- inverse perovskite Sc3InN, substitutional Zn on the In site, 1/7 substitution: DFT-PBEsol substitutional energy 0.74 eV
- Hg4ZnS5(100) (I-4m2), film 6.1 angstroms in thickness: DFT (LDA) computed band gap Eg 1.22 eV